Computed values

| formula | system | method | remark | result |
|---|---|---|---|---|
| reaction Ru(Me-amd)* + H* → Ru* + HMe-amd* on Ru(10-11) | HMe-amd: N,N'-dimethylacetamidine, Me-amd: N,N'-dimethylacetamidinate | rev-vdW-DF2 | this method puts whole depositions too far uphill | energy of reaction with all species adsorbed separately 0.15 eV |
| monoclinic ZrO2(-111) ALD starting surface with 4.5 bridging hydroxyls (OH) per nm² | reaction O-H* + (O)2Zr(NMe2)2* → (O)3Zr(NMe2)* + HNMe2 (later ligand exchange; following O-H* + Zr(NMe2)4 → O-Zr(NMe2)3* + HNMe2 and then O-H* + O-Zr(NMe2)3* → (O)2Zr(NMe2)2* + HNMe2; the grafted Zr is bonded to four O of the surface), slab model with a 1.33 nm² lateral cell | r2SCAN+rVV10 | not checked against measurements; may be largely strain; the initial surface has a lower form | reaction energy with products at infinite separation 1.50 eV; pre-desorption reaction energy (to adsorbed products) -0.14 eV |
| amorphous Si2N2O | reaction Si-O + HCl → Si-Cl + H-O of one molecule with one Si-O bond, lowest found in a search over such bonds | r2SCAN+rVV10 | this method missed its lab check on reaction energies; a learned potential made the glass; the attacked bond doesn't fully break | product-state energy with the free molecule plus empty glass as the zero of energy (negative = more stable) -0.33 eV |
| cyclo[CH(SiH2)CHCHCHCH]* → Cp* + SiH2* (* = adsorbed) on Si-terminated tetragonal MoSi2(112) | - | rev-vdW-DF2 | not checked against measurements; the surface itself rearranges | energy of reaction with all species adsorbed separately 0.32 eV |
| amorphous Al2O3 | reaction Al-O + NH3 → Al-NH2 + H-O of one molecule with one Al-O bond, lowest found in a search over such bonds | r2SCAN on r2SCAN+rVV10 geometries | the same calculation in r2SCAN+rVV10 missed its lab check on reaction energies; a learned potential made the glass; the search is unsure in glasses with a metal; the attacked bond doesn't fully break | product-state energy with the free molecule plus empty glass as the zero of energy (negative = more stable) 0.03 eV |
| surface reaction Ta(NH)Cl* → TaCl* + NH* on the N termination of ε-phase TaN(10-11) | - | rev-vdW-DF2 | this method puts whole depositions too far uphill | energy of reaction with all species adsorbed separately 0.28 eV |
| reaction cyclo[CH2CH2CH2CH2CH]* → cyclo[CH2CH2CH2CHCH]* + H* on Si-terminated ZrSi2(021) (axes c < a < b) | - | rev-vdW-DF2 | not checked against measurements | energy of reaction with all species adsorbed separately 0.07 eV |
| clean (100)-oriented TiN surface | reaction [C5H7O2]* + Ru(C6H6)(chd) → [C5H7O2]Ru(C6H6)* + chd (Ru(C6H6)(chd) = (benzene)(1,3-cyclohexadiene)ruthenium) at a full inhibitor layer of acetylacetone (enol) (bound by Hacac → C5H7O2* + ½ H2; 3.4 per nm²), less one molecule per cell,, 1.78 nm² of surface per supercell | optB88-vdW//r2SCAN+rVV10 | not checked against measurements; a spectator ligand has slipped on or left its metal; the separated products may be too high | reaction energy from the separated reactants to the separated products 1.98 eV |
| bare (110) face of tungsten | reaction Ru(dmpd)2 → C14H21Ru* + H* (by C-H scission; Ru(dmpd)2 = bis(2,4-dimethylpentadienyl)ruthenium), 1.13 nm² of surface per supercell | optB88-vdW//r2SCAN+rVV10 | not checked against measurements | E(adsorbed products) − E(separated reactants), with the surface annealed -4.66 eV |
| Si(001)-2×1 with H background coverage around the reaction site and one C surface atom at the nearest like site not bonded to that site | reaction Cl* + H* → HCl(g) (recombinative desorption) at neighbouring atoms of two dimers in one row (Si-Cl and Si-H), slab model with a 2.36 nm² lateral cell | RPBE//r2SCAN+rVV10 | not checked against measurements | reaction energy with products at infinite separation 2.74 eV; pre-desorption reaction energy (to adsorbed products) 2.84 eV; desorption energy of the gaseous product -0.10 eV |
| a-SiO2 with a surface OH coverage of 4.1 per nm² | reaction O-[C8H11O2Si]* + Ru(EtCp)2 → O-Ru(EtCp)* + [C8H11O2Si]EtCp (Ru(EtCp)2 = bis(ethylcyclopentadienyl)ruthenium) at a full inhibitor layer of trimethoxy(phenyl)silane (bound by SiPh(OMe)3 + H* → SiC8H11O2* + CH4O; 2.1 per nm²), 1.45 nm² of surface per supercell | ωB97M-V//r2SCAN+rVV10 | not checked against measurements; one patch of a glass that a learned potential made; the separated products may be too high; the slab has a lower form | reaction energy from the separated reactants to the separated products 3.78 eV |
| dissociation of adsorbed PH3 into adsorbed PH2 and H on Ni/Si-terminated NiSi(010) (b < a < c setting) | - | optB88-vdW//rev-vdW-DF2 | not checked against measurements | energy of reaction with all species adsorbed separately -0.66 eV |
| elementary step cyclo[CCCH2CHCHCCH2CH]* + O* -> cyclo[CCCH2CHCHCCHCH]* + OH* on the Rh(111) surface | - | rev-vdW-DF2 | not checked against measurements | energy of reaction with all species adsorbed separately 0.00 eV |
| the reaction SiI3OCH(CH3)2* → SiI2OCH(CH3)2* + I* on Si-terminated C49-TiSi2(021) (axes a < c < b) | - | rev-vdW-DF2 | not checked against measurements | energy of reaction with all species adsorbed separately -1.43 eV |
| dissociation of adsorbed CH3C(CH)NCH into CH2C(CH)NCH* and H* on Si-terminated CoSi2(111) | - | RPBE//rev-vdW-DF2 | not checked against measurements | energy of reaction with all species adsorbed separately 0.47 eV |
| amorphous Si4O5N2 | reaction Si-N + NH3 → Si-NH2 + H-N of one molecule with one Si-N bond, at one 1.81 Å bond picked for a low transition state, with the attacked Si bonded to 2 O and 2 N, and the leaving N to 3 Si at angles of 86° and 150° to the bond | r2SCAN on r2SCAN+rVV10 geometries | the same calculation in r2SCAN+rVV10 missed its lab check on reaction energies; a learned potential made the glass | product-state energy with the free molecule plus empty glass as the zero of energy (negative = more stable) -0.17 eV |
| β-Si3N4(0001) with 6.0 surface NH2 and 6.0 surface NH species per square nanometre | reaction N-H* + N-Hf(NMe2)3* → (N)2Hf(NMe2)2* + HNMe2 (later ligand exchange; following N-H* + Hf(NMe2)4 → N-Hf(NMe2)3* + HNMe2; the grafted Hf is bonded to one NH and one NH2 of the surface), slab model with a 1.50 nm² lateral cell | ωB97M-V//r2SCAN+rVV10 | not checked against measurements | reaction energy with products at infinite separation 0.77 eV; ΔE_rxn (separated products, best site found) 0.41 eV; pre-desorption reaction energy (to adsorbed products) -0.10 eV; desorption energy of the gaseous product 0.86 eV |
| Si(100)-(2×1) surface with every surface dimer terminated by one F per atom | etch step (*Si)2(*SiF)Si• + F2(g) → (*Si)2(*SiF)SiF + F(g) (the dangling bond taking F from F2), periodic surface cell, 1.18 nm² in area | HSE06-D3(BJ)//r2SCAN+rVV10 with a CCSD(T) cluster correction | not checked against measurements; other bonds change too | reaction energy from the separated reactants to the separated products -4.19 eV |
| the reaction MoF2* → MoF* + F* on Mo/N-terminated β-Mo2N(001) | - | r2SCAN+rVV10//rev-vdW-DF2 | this method puts whole depositions too far uphill | energy of reaction with all species adsorbed separately 0.34 eV |
| non-crystalline Ga2O3 | reaction Ga-O + H2O → Ga-OH + H-O of one molecule with one Ga-O bond, 3-bond average, typical sites | PBE0-D3(BJ) on r2SCAN+rVV10 geometries | the same calculation in r2SCAN+rVV10 missed its lab check on reaction energies; a learned potential made the glass; the search is unsure in glasses with a metal; many such bonds gave no path; at some sites the attacked bond doesn't fully break | product-state energy with the free molecule plus empty glass as the zero of energy (negative = more stable) -0.15 eV |
| *CH3CCH → *CH2CCH + *H on the Al/Sc-terminated Al3Sc(111) facet | - | rev-vdW-DF2 | not checked against measurements | energy of reaction with all species adsorbed separately 0.27 eV |
| the reaction SiF2I2* → SiFI2* + F* on Si-terminated Mo3Si(110) | - | optB88-vdW//rev-vdW-DF2 | not checked against measurements | energy of reaction with all species adsorbed separately -0.35 eV |
| Mo(110) + 5.4 Cl nm⁻² (terrace) | etch step *MoO2 + *Cl → MoO2Cl(g) (the Mo is an adatom, and takes Cl from the terrace), periodic surface cell, 1.12 nm² in area | rev-vdW-DF2//r2SCAN+rVV10 | not checked against measurements; the initial surface has a lower form; the open-shell product is less sure | ΔE_rxn (to separated products) 4.69 eV |
| a-HfO2 with a surface OH coverage of 6.7 per nm² | reaction PCl3 → PCl2* + Cl*, 1.19 nm² of surface per supercell | rev-vdW-DF2//r2SCAN+rVV10 | not checked against measurements; one patch of a glass that a learned potential made; other bonds change too | adsorbed-product state energy with respect to the isolated reactants -1.75 eV |
| reaction Hdmap* → dmap* + H* on Ni-terminated δ-Ni2Si(100) (axes b < a < c) | Hdmap: 1-dimethylamino-2-propanol, dmap: 1-dimethylamino-2-propoxide | RPBE//rev-vdW-DF2 | not checked against measurements | energy of reaction with all species adsorbed separately -0.17 eV |
| SiCl* + H* → HCl* + Si* on the mixed cobalt–silicon-terminated (100) surface of CoSi | - | RPBE//rev-vdW-DF2 | not checked against measurements | energy of reaction with all species adsorbed separately 0.86 eV |
| the reaction SiH2OH* → SiHOH* + H* on Si-terminated Mo5Si3(110) | - | r2SCAN+rVV10//rev-vdW-DF2 | not checked against measurements | energy of reaction with all species adsorbed separately 0.00 eV |
| reaction Al(EtCp)I* → AlI* + (EtCp)* on Al/Co-terminated CoAl(110) | - | rev-vdW-DF2 | this method puts whole depositions too far uphill | energy of reaction with all species adsorbed separately 0.10 eV |
| the reaction TiCpCl* → Ti(Cp)* + Cl* on Al-terminated Al3Ti(110) | - | rev-vdW-DF2 | this method puts whole depositions too far uphill | energy of reaction with all species adsorbed separately 0.14 eV |
| otherwise clean germanium (001)-(2×1) surface | reaction SiH2Cl* → SiHCl* + H* (decomposition of an adsorbed fragment; the group's H moves to a surface Ge atom that is bonded to its site, and its Si atom bonds to a surface Ge atom that is bonded to its site) at neighbouring atoms of two dimers in one row (Ge-SiH2Cl and Ge-Cl), slab model with a 2.56 nm² lateral cell | HSE06-D3(BJ)//r2SCAN+rVV10 | not checked against measurements | reaction energy for forming the product at the most favorable site found -0.13 eV |
| otherwise clean GaN(10-10) surface | reaction Ga(CH3)2* → GaCH3* + CH3* (decomposition of an adsorbed fragment; the group's CH3 moves to a surface Ga atom that is three or more bonds from its site, and its Ga atom bonds to a surface N atom that is two bonds from its site) at two bonded surface atoms (Ga-H and N-Ga(CH3)2), slab model with a 1.32 nm² lateral cell | rev-vdW-DF2//r2SCAN+rVV10 | not checked against measurements | reaction energy -0.20 eV; reaction energy for forming the product at the most favorable site found -0.48 eV |
| the reaction BCl3* → BCl2* + Cl* on Ni(111) | - | RPBE//rev-vdW-DF2 | not checked against measurements | energy of reaction with all species adsorbed separately -0.69 eV |